First-principles data

With DFT-HSE06, we obtain for Cd2IP3 (No. 15) a minimum nearest-neighbour distance of 2.188 angstrom.
With GAM, we obtain for super-Cmcm InSb a DOS within ~0.4 eV of EF of 0.358 states/eV per atom.